DFT results

4H-Ag was studied in rSCAN, where its density of states within about 0.2 eV of the Fermi level equals 0.260 states/eV per atom and its mean Fermi velocity equals 14.25 10⁵ m/s.
Within DFT-PBEsol, the (110) TiN surface (7.4 Å film) is found to have a density of states within about 0.2 eV of the Fermi level of 0.494 states/eV per atom.
A sheet of Nb2CS2 [R-3m] (1 layer) was studied in PBE+D3(BJ), where its density of states within about 0.2 eV of the Fermi level equals 0.290 states/eV per atom.
the (11-20) hcp Cu surface (5.1 Å film) was studied in DFT-PBEsol, where its density of states within about 0.2 eV of the Fermi level equals 0.340 states/eV per atom.